Calculated properties

With PBEsol, we obtain for GaRbC2O6 (#148) a bulk elastic modulus of 61 GPa. Calculations on ZrCs2Br5I (#107) (biaxial ε∥ = -0.8%, (100) plane) with PBEsol yield a computed direct band gap of 2.207 eV. Calculations on Sc2YAlN4 (P3m1) with HSE06 yield a mass density of 3.932 g/cm³, a mean nearest-neighbor separation of 2.054 angstrom, a length of lattice vector a of 3.630 angstrom, a lattice parameter c of 9.693 angstrom and a ⟨dNN⟩ (Y site, 4-fold coordination) of 2.207 angstrom. Calculations on Ga2LaMg (#123) with PBEsol (remark: without LO-TO splitting) yield a maximum zone-center phonon frequency (no LO-TO splitting) of 223 1/cm.